Cu2Zn3HgB2Se8 (C2) by BEEF-vdW -> hole effective mass mh* harmonically averaged over directions 0.242 m_0
Mo₃Ta₄ (C2/m), (100) slab, 15.2 Å film by r2SCAN -> theoretical energy band gap 0.0 eV
ordered ZnS₀.₁₂₅Se₀.₈₇₅ (R3m), neutral Va_Zn center (site 8 of 8), 48-atom cell by r2SCAN+rVV10 (remark: doubtful: the moment doesn't fit the electron count, so bands are partly filled on this k-mesh) -> total spin magnetic moment of the cell 0.879 Bohr magnetons, largest local spin magnetic moment μ_spin 0.130 Bohr magnetons
Ir₈BaP₄ (I4/m), (110) slab, 14.6 Å film by HSEsol -> theoretical energy band gap 0.0 eV